DFT results

Q: What does DD-RSH-CAM give for Ge_Pb in galena (lead sulphide)?
A: The nearest-neighbour distance dNN of Ge (neighbour: S), charge 0 is 2.49 angstrom and the germanium displacement from the lattice site in the 0 charge state is 0.32 angstrom.